Computed values

Within SOGGA, the neutral O interstitial (O_i) in Ru3PtNi3Ge4 (P3m1) (supercell size: 33 atoms, reference: pure elements) (remark: doubtful: it includes the strain energy of another functional's geometry) is found to have an E_form of -1.91 eV.
The (001) surface of Lu2TiO5 (Cmcm) (10.3 Å thick layer) was studied in vdW-DF, where its calculated electronic band gap equals 3.18 eV.